| Crystal | Symmetry | Case | Functional | Remark | Result |
|---|---|---|---|---|---|
| cubic boron arsenide | F-43m | Ti in an interstitial position | r²SCAN with HSE06 band edges | a lower state may be missing; less sure for a partly filled d or f shell | (+1/0) thermodynamic transition level above the valence band edge 1.24 eV; (+1/0) thermodynamic transition level below the conduction band edge 0.58 eV; (0/-1) thermodynamic transition level above the valence band edge 1.62 eV; (0/-1) thermodynamic transition level below the conduction band edge 0.21 eV |
| Si (silicon) | - | In at a substitutional site, charge 0, spin 1/2, about Cs symmetry, nucleus: Si with 4 Si at 2.34 to 2.36 Å, 6.16 Å from the atom with the most spin | HSE06 | the cell is far too small for this state | ∫(ρ↑ − ρ↓) dV over the atom's Voronoi cell 0.019 electrons; integrated p spin density inside the atomic PAW sphere 0.009 electrons; N_d↑ − N_d↓ in the atom's PAW sphere 0.001 electrons |